Computed values

* Sc$_{6}$CrSb$_{2}$ [P$\bar{6}$2m, #189]: r2SCAN meta-GGA magnetic moment 0.11 μB/atom
* BaLa$_{2}$WO$_{7}$ [P2$_{1}$/c, #14]: r2SCAN meta-GGA bulk modulus 104 GPa
* SrMnIrSi2 [I-4m2]: r2SCAN meta-GGA logarithmic derivative of the magnetic moment with respect to volume 1.03, incompressibility K 85.0 GPa
* FeCo$_{5}$Ga$_{4}$ [P4/mmm, #123]: r2SCAN meta-GGA computed E$_{gap}$ 0.00 eV